Simulation summary

r2SCAN predicts that Cu2SnTe3 (Imm2) (+1.6% biaxial strain in the (001) plane) has a density of states within about 0.2 eV of the Fermi level of 0.103 states/eV per atom, an energy relative to the unstrained cell of 2.819 meV/atom and a mean in-plane stress, positive in tension of 0.961 GPa. r2SCAN gives Ag2MgSe3SnTe (Cm, no. 8) (remark: without LO-TO splitting) a highest zone-center phonon frequency of 275 cm-1.